Simulation summary

| crystal | space group | system | theory | remark | result |
|---|---|---|---|---|---|
| ZrPt3S2Se6 | P3m1 | neutral S-on-Se antisite (site 1 of 6), 36-atom cell | r²SCAN+D3(BJ) | - | electronic density of states near the Fermi level (within about 0.4 eV) 0.126 states/eV per atom |
| InHS | P-1 | neutral H vacancy, 24-atom cell | rVV10 | - | average displacement of first-nearest-neighbor atoms away from the defect site -0.329 Å; maximum atomic displacement in the host lattice 0.329 Å |
| inverse Heusler AlCoFe2 | - | (110) surface, 4.0 Å film | HISS | doubtful: the cells may be in different spin or electronic states, so their differences needn't come from the stated change | electronic density of states near the Fermi level (within about 0.2 eV) 0.292 states/eV per atom; spin polarization ratio near the Fermi energy 19.13 %; largest on-site spin moment 3.158 μ_B |
| MoTa | I4/mmm | - | CHGNet 0.3.0 (machine-learned potential) | - | volume 17.0 Å³/atom |
| AlBaPd2 | R-3m | substitutional gallium on the aluminum site, 1 in 8 | vdW-DF3-opt2 | doubtful: it includes the strain energy of another functional's geometry | substitution energy 0.18 eV |
| Ba2Sc2Cu2Te3Se3 | Cm | - | B3PW91 | doubtful: it includes the strain energy of another functional's geometry | energy of mixing ΔE_mix (reference states: BaScCuTe3 and BaScCuSe3, both in space group Cmcm) 23.06 meV per atom |
| O6Sr2TaTi | Fm-3m | neutral strontium vacancy, 30-atom cell, from the pure elements | GGA-PBEsol | - | energy of formation 3.04 eV |
| AlGe2La | Cmcm | - | r²SCAN | - | heat of formation -0.56 eV/atom |
| ordered Pt3Si0.75Ge0.25 | Cm | - | PET-OMat-S (machine-learned potential) | - | polycrystalline transverse sound velocity 1.735 km/s; Debye temperature from elastic constants 234.8 K |
| MgN4Sc2Ta | P2/m | substitutional molybdenum on the tantalum site, 1 in 4 | PET-MAD-S 1.6 (machine-learned potential) | - | substitution energy 2.10 eV |
| CoC14N2H18O5 | Pm | F substituting for O (site 1 of 5), 1 in 5 | r²SCAN+rVV10 | - | total spin moment ms of the cell 2 μ_B; largest on-site spin moment 2.411 μ_B |
| AlIr4 | I4/m | (100) surface, 9.0 Å film | LDA | doubtful: it includes the strain energy of another functional's geometry | surface energy 3.52 J/m2 |
| C2N2Ti5V3 | Cm | substitutional silicon on the carbon site (next to 3 Ti and 3 V), 1 in 4 | GGA-PBEsol | - | substitution energy 3.07 eV |
| In4PSb3 | R3m | - | GGA-PBEsol | - | C33 87.39 GPa; C44 19.50 GPa; Poisson's ratio (Voigt–Reuss–Hill average) 0.300; Vickers hardness HV from an empirical formula 3.259 GPa; longitudinal sound speed in the polycrystalline material 3.699 km/s; polycrystalline transverse sound velocity 1.979 km/s |
| χ-Co3W | - | substitutional iridium on the tungsten site, 1 in 6 | LDA | doubtful: it includes the strain energy of another functional's geometry | substitution energy 1.16 eV |
| C3Ca3Se | P-6m2 | - | r²SCAN+D3(BJ)-ATM | - | heat of formation -0.83 eV/atom |